Calculated properties

Crystal, Symmetry, System, Theory, Remark, Result
Ni(111) surface reaction AlH(N(CH₃)₃) → AlH + N(CH₃)₃ (all species adsorbed), -, -, rev-vdW-DF2, this method puts whole depositions too far uphill, reaction energy for separately adsorbed reactants and products 0.18 eV
gas-phase dissociative electron attachment e⁻ + CoCl2(tmeda) → CoCl2⁻ + tmeda, -, tmeda: tetramethylethylenediamine, r²SCAN-D4//ωB97X-D3(BJ), not checked against measurements, thermochemical threshold at 0 K -0.29 eV
InAl₇N₈, Cm, "interstitial magnesium, chemically ordered alloy", DD-RSH-CAM, this charge state isn't settled, minimum Mg–N interatomic distance in charge state +2 1.97 Å; minimum Mg–N interatomic distance in charge state 0 1.98 Å
"AlEt3 adsorbed on bare θ-TaN(0001), ending in Ta", -, "coverage 1.12 per nm², intact", r²SCAN+rVV10, "the surface is metastable, as it has a lower form", shortest adsorbate–surface Al–Ta distance 2.76 Å; shortest adsorbate–surface C–Ta distance 2.60 Å; shortest adsorbate–surface H–Ta distance 2.09 Å; largest adsorption-induced change in Al-C bond length 0.060 Å; largest adsorption-induced change in C-H bond length 0.053 Å
amorphous In-Zn-O with In:Zn = 1:3, -, "O atom (bonded to 1 In and 3 Zn; 2.31 Å from the defect) at interstitial H (charge +1; as a hydroxyl; nearest metals Zn at 2.4 Å, Zn at 2.4 Å, Zn at 2.5 Å, Zn at 2.9 Å and Zn at 2.9 Å)", r²SCAN, "not checked against measurements; a learned potential made the glass; without the cell's charged background, about 0.2 eV higher per unit of positive charge; with the core hole its sign may differ", "ΔEB(O 1s, initial state) with respect to the pristine-film O average 0.40 eV; O 1s binding energy shift in the initial-state approximation, relative to the same atom without the defect 0.21 eV"
gas-phase ion-pair formation e⁻ + MoCpCl(CO) → MoCl(CO)⁺ + Cp⁻ + e⁻, -, -, r²SCAN-D4//ωB97X-D3(BJ), not checked against measurements, thermochemical threshold at 0 K 10.16 eV
adsorbed CH₂CH₂CHC on Ir(211), -, -, RPBE//rev-vdW-DF2, the same calculation in rev-vdW-DF2 missed its lab check, formation energy relative to CH₄(g) and H₂(g) 4.16 eV
4H-silicon carbide, -, "substitutional chlorine impurity at the carbon site, C(h) site, total magnetization 0 μ_B (q = +1) and 1 μ_B (q = 0)", HSE06, the spin is unsure, trap level Et − Ev (+1/0) 2.52 eV; donor ionization energy (+1/0) 0.62 eV
amorphous SiO₂ surface with F at an areal density of 4.1 atoms/nm², -, "C atom (in CH3AlCl; bonded to 3 H and Al) of reacted AlMe2Cl (split into CH3AlCl (on O) and CH3 (on Si)), θ = 0.69 nm⁻²", PBEsol ΔSCF on r²SCAN+rVV10 geometries, "its lab check passed, but had no case like this; one small patch, and a learned potential made the glass; the surface is metastable, as it has a lower form; other products may be lower", carbon 1s ionisation energy referred to the adsorbate-free surface's vacuum level after calibration against a single measured line 289.45 eV
InGaZnO4 (R3m) with Sb on 25% of the Ga sites (3.1×10²¹ cm⁻³), -, "crystal with Ga and Zn in separate layers, periodic array of neutral dopants, at the undoped r2SCAN lattice, no spin-orbit coupling", TASK on r²SCAN geometries, not checked against measurements, calculated mean energy of the Sb s level in the gap (above the valence band edge) 1.73 eV; calculated bottom of the Sb s level in the gap (above the valence band edge) 0.920 eV; calculated top of the Sb s level in the gap (above the valence band edge) 1.98 eV; filling of the Sb s level in the gap 100 %; share on Sb of the Sb s level in the gap 32 %
gaseous Cu2(C10H17N2)2 in the saturated vapor over solid Cu2(C10H17N2)2 (C10H17N2 has SMILES CC1(C)CC2CC(C)(C)[N-]C2=N1), -, "molecular crystal, space group Pbca, Z = 4", rev-vdW-DF2, "this method missed its lab check on differences between like compounds; melting and decomposition are ignored; this method overstates metal-organics' vapor pressures, on average over tenfold; this functional's sublimation energies depend on the pseudopotentials", amount fraction at the temperature at which the equilibrium vapour pressure is 1 Torr 1
a-Si₃N₄ slab terminated by NH₂ (4.3 nm⁻²) and NH (4.3 nm⁻²), -, "reaction N-H* + HfCp(NMe2)3 → N-Hf(C5H5)(NMe2)2* + HNMe2 (HfCp(NMe2)3 = (cyclopentadienyl)tris(dimethylamido)hafnium) at a full inhibitor layer of 1,2,4-triazole (bound by triazole + NH2* → C2H2N3* + NH3; 3.4 per nm²), less one molecule per cell,, 1.16 nm² supercell, gas pressure 10 Pa", transition-state theory on ωB97M-V//r²SCAN+rVV10, not checked against measurements; a lower path may exist; an unconfirmed saddle; its edge-sharing tetrahedra may be unusually reactive; one patch of a glass that a learned potential made; the slab has a lower form; with estimated vibrations, "common logarithm of the net per-site reaction rate in s⁻¹ at 150 °C, competition from other reactions ignored -7.5; common logarithm of the net per-site reaction rate in s⁻¹ at 250 °C, competition from other reactions ignored -7.1; common logarithm of the net per-site reaction rate in s⁻¹ at 350 °C, competition from other reactions ignored -6.9"